Computed values

At the r2SCAN+D3(BJ) level, a two-dimensional (2D) nanosheet of monoclinic zirconium tantalum tin selenide ZrTaSnSe6 (space group #8) (1 ML) shows a N(E) within ~0.2 eV of EF of 0.245 states/eV per atom.